Compound	Space group	experiment	Theory	Result
pre-perovskite lead titanate	-	PbTiO3 (macedonite, tetragonal perovskite, P4mm): density = 7.82 g/cm³	r2SCAN+rVV10	density 6.98 g/cm³; energy above competing phases 21 meV/atom; cohesive energy 5.89 eV/atom
MgCl₂·6H₂O	C2/m	density = 1.57 g/cm³ (given as specific gravity)	r2SCAN+D3	density 1.66 g/cm³; energy above competing phases 1 meV/atom
Rb2OsAs2	Ibam	-	r2SCAN	density 5.32 g/cm³; energy above competing phases 136 meV/atom; cohesive energy 3.39 eV/atom; states at Fermi level 0.68 per eV per atom
Th₂SiO₆	C2/c	-	r2SCAN	density 8.47 g/cm³; energy above competing phases 77 meV/atom; cohesive energy 7.47 eV/atom
YFe4Co	P-6m2	-	r2SCAN	density 7.00 g/cm³; energy above competing phases 30 meV/atom; cohesive energy 4.65 eV/atom; states at Fermi level 0.55 per eV per atom
VCoCl₄	Cmcm	-	r2SCAN+rVV10	density 3.26 g/cm³; energy above competing phases 56 meV/atom; cohesive energy 3.89 eV/atom
Eu₄Sb₂O	I4/mmm	-	r2SCAN+rVV10	density 7.36 g/cm³; energy above competing phases -49 meV/atom; cohesive energy 4.42 eV/atom; states at Fermi level 0.08 per eV per atom
LaOs2O6	P21/m	-	r2SCAN	density 9.07 g/cm³; energy above competing phases 27 meV/atom; cohesive energy 6.01 eV/atom; states at Fermi level 0.31 per eV per atom
TcCrLiO₄	Cmc2₁	-	HSE06	density 5.28 g/cm³
Al₄Rh₃	P4/mmm	-	PBE	density 6.61 g/cm³; cohesive energy 5.32 eV/atom; states at Fermi level 0.38 per eV per atom
AuPdRbCl₄	P2₁/c	-	r2SCAN	density 4.44 g/cm³; energy above competing phases 37 meV/atom; cohesive energy 2.95 eV/atom
VLiH₂	P4/mmm	-	r2SCAN	density 2.70 g/cm³; cohesive energy 2.82 eV/atom; states at Fermi level 0.08 per eV per atom
rhombohedral BiAlO3	R3c	density = 8.201 g/cm³ (perovskite, from unit-cell volume)	r2SCAN	density 8.47 g/cm³; energy above competing phases 53 meV/atom; cohesive energy 5.14 eV/atom
Al₂AgLiS₄	I-4	-	r2SCAN	density 3.01 g/cm³; energy above competing phases -1 meV/atom
BaCrSiS4	I-4	-	r2SCAN+rVV10	density 3.35 g/cm³; energy above competing phases 80 meV/atom; cohesive energy 4.64 eV/atom
Mn₂PrNaO₆	Imm2	-	r2SCAN	density 5.89 g/cm³; energy above competing phases 6 meV/atom